Formula; Space group; System; Theory; Remark; Result; measured
Co5Ni; #10; -1.5% biaxial strain in the (001) plane; WC; -; "density of electronic states g(E) within roughly 0.2 eV on either side of the Fermi level 1.065 states/eV per atom; DOS spin polarization near EF -69.93 %; maximum local spin moment 1.672 Bohr magnetons"; -
ordered Bi2S1.5Te1.5; #71; -; revPBE+D3(BJ); -; density of electronic states g(E) within roughly 0.2 eV on either side of the Fermi level 0.628 states/eV per atom; -
Ba2ZrRuO6; #12; on the lattice of Sr2ZrRuO6; DFT-PBE; -; "density of electronic states g(E) within roughly 0.2 eV on either side of the Fermi level 0.253 states/eV per atom; DOS spin polarization near EF -95.26 %; maximum local spin moment 1.379 Bohr magnetons"; -
NbGeSb; #129; -1.5% uniaxial strain along [110]; AM05; -; density of electronic states g(E) within roughly 0.2 eV on either side of the Fermi level 0.245 states/eV per atom; -
SrIn2; P63/mmc; -; DFT-PBE; -; density of electronic states g(E) within roughly 0.2 eV on either side of the Fermi level 0.173 states/eV per atom; -
ZrWMo2N4; P2/m; -; rVV10; -; density of electronic states g(E) within roughly 0.2 eV on either side of the Fermi level 0.467 states/eV per atom; -
MgLi2; #227; -; DFT (r2SCAN); -; density of electronic states g(E) within roughly 0.2 eV on either side of the Fermi level 0.478 states/eV per atom; -
RuBC; P63mc; -; DFT-PBE; -; density of electronic states g(E) within roughly 0.2 eV on either side of the Fermi level 0.584 states/eV per atom; -
SnSi3C2Ge2; P3m1; -; revPBE+D3(BJ); -; "density of electronic states g(E) within roughly 0.2 eV on either side of the Fermi level 0.133 states/eV per atom; polycrystalline shear modulus in the Voigt-Reuss-Hill approximation 58.85 GPa; polycrystalline Young's modulus (Hill) 145.9 GPa; C11 157.8 GPa; C12 66.01 GPa; C13 31.84 GPa"; -
Sb4PI; #99; -; DFT (LDA); -; density of electronic states g(E) within roughly 0.2 eV on either side of the Fermi level 0.493 states/eV per atom; -
Hf; #229; -; PW91+SOC; -; "density of electronic states g(E) within roughly 0.2 eV on either side of the Fermi level 1.798 states/eV per atom; average Fermi velocity 3.871 10⁵ m/s"; -
Gd3AlC; Pm-3m; -; DFT (r2SCAN); -; "density of electronic states g(E) within roughly 0.2 eV on either side of the Fermi level 0.409 states/eV per atom; DOS spin polarization near EF -18.52 %; maximum local spin moment 6.828 Bohr magnetons"; -
α-MoB2; #191; -; DFT (r2SCAN); -; "density of electronic states g(E) within roughly 0.2 eV on either side of the Fermi level 0.478 states/eV per atom; average Fermi velocity 6.657 10⁵ m/s; polycrystalline shear modulus in the Voigt-Reuss-Hill approximation 169.2 GPa; polycrystalline Young's modulus (Hill) 430.1 GPa; C11 618.3 GPa; C12 132.9 GPa"; MoB2 (phase not stated): Young's modulus 569 GPa
Mn3Co3Sn2; P-4m2; -0.8% biaxial strain in the (001) plane; DFT-PBE; -; "density of electronic states g(E) within roughly 0.2 eV on either side of the Fermi level 0.965 states/eV per atom; DOS spin polarization near EF -63.60 %; maximum local spin moment 3.116 Bohr magnetons"; -
TaC; #187; on the lattice of MoC; DFT (r2SCAN); -; "density of electronic states g(E) within roughly 0.2 eV on either side of the Fermi level 0.664 states/eV per atom; average Fermi velocity 4.406 10⁵ m/s"; -
Cu3Au-type Pt3Mn; -; -; DFT-PBE; -; "density of electronic states g(E) within roughly 0.2 eV on either side of the Fermi level 0.811 states/eV per atom; DOS spin polarization near EF 21.62 %; maximum local spin moment 3.807 Bohr magnetons"; ordered moment 3.6 μB (Cu3Au type, for Mn, 77 K, neutron diffraction and magnetization)
MnGa2SiO6; #187; -; MS2; -; "density of electronic states g(E) within roughly 0.2 eV on either side of the Fermi level 0.089 states/eV per atom; DOS spin polarization near EF 20.75 %; maximum local spin moment 4.200 Bohr magnetons"; -
hcp Sc; P63/mmc; at 3 GPa; revPBE; -; "density of electronic states g(E) within roughly 0.2 eV on either side of the Fermi level 1.960 states/eV per atom; average Fermi velocity 2.362 10⁵ m/s"; -
ordered W0.5Mo0.5N; #164; +3% uniaxial strain along [0001], other dimensions held; DFT-PBE; -; "density of electronic states g(E) within roughly 0.2 eV on either side of the Fermi level 0.492 states/eV per atom; average Fermi velocity 6.831 10⁵ m/s; strain energy Es 20.71 meV/atom; axial stress under uniaxial loading (tensile positive) 21.79 GPa"; -
YSbTe4; P-6m2; at 4.5 GPa; DFT-PBEsol; -; density of electronic states g(E) within roughly 0.2 eV on either side of the Fermi level 0.611 states/eV per atom; -
CrMoN2; #164; -; DFT (r2SCAN); doubtful; "density of electronic states g(E) within roughly 0.2 eV on either side of the Fermi level 0.660 states/eV per atom; average Fermi velocity 4.444 10⁵ m/s"; -
Nb4C2PS; #187; +2.4% biaxial strain in the (0001) plane; PW91; -; density of electronic states g(E) within roughly 0.2 eV on either side of the Fermi level 0.385 states/eV per atom; -
PbSi3C2Ge2; #156; -; rev-vdW-DF2; -; density of electronic states g(E) within roughly 0.2 eV on either side of the Fermi level 0.189 states/eV per atom; -
TiSnSe4; P2/m; -; PBE+D3(BJ); -; density of electronic states g(E) within roughly 0.2 eV on either side of the Fermi level 0.290 states/eV per atom; -